Computed values

| Formula | Symmetry | Case | Functional | Remark | Resistivity of a 5 nm wide square wire at 295 K [uOhm cm] | Resistivity of a 10 nm wide square wire at 295 K [uOhm cm] | Resistivity of a 20 nm wide square wire at 295 K [uOhm cm] |
|---|---|---|---|---|---|---|---|
| CuS2 (copper disulfide) | Pnnm, No. 58 | (010) surface orientation, [001] transport direction, no grain boundaries, purely diffuse surface scattering | r2SCAN + a Boltzmann size-effect model | not checked against measurements; its bulk resistivity comes from a calculation that missed its lab check | 48.0 | 35.8 | 29.7 |